First-principles data

According to transition-state theory on HSE06//r²SCAN+rVV10 with r²SCAN+rVV10's prefactor, a single Sb adatom on bare GaN(10-10) (remark: the same calculation in r2SCAN+rVV10 missed its lab check on barriers; assumes that the spin changes freely along the path; the prefactor is assumed, and may be tenfold off) has a rate per path of hopping in the second easiest direction (25 °C) of 5e-19 s⁻¹, a rate per path of hopping in the second easiest direction (100 °C) of 7.4e-13 s⁻¹, a rate per path of hopping in the second easiest direction (250 °C) of 8e-06 s⁻¹ and a rate per path of hopping in the second easiest direction (400 °C) of 0.064 s⁻¹.

At the transition-state theory on r²SCAN+rVV10 level, a F monomer on bare InP(110) (remark: this method missed its lab check on barriers; the search for paths was incomplete; a saddle lies slightly off the traced path; a lower route may have been missed) shows a rate per path of hopping in the second easiest direction (25 °C) of 3.6e-05 s⁻¹, a rate per path of hopping in the second easiest direction (100 °C) of 0.090 s⁻¹, a rate per path of hopping in the second easiest direction (250 °C) of 690 s⁻¹ and a rate per path of hopping in the second easiest direction (400 °C) of 98000 s⁻¹.